DFT results

Compound & Symmetry & Functional & Remark & Average DOS within approximately ±0.2 eV of the Fermi level [states/eV per atom] \\
\hline
NiIn3 & P4/mmm & DFT-PBE & doubtful & 0.496 \\